| Crystal | Space group | Case | Theory | Electron affinity [eV] |
|---|---|---|---|---|
| Rb3CoH6 | Fm-3m, no. 225 | (110) surface plane, film 8.9 angstroms in thickness | DFT (PBEsol) | 1.78 |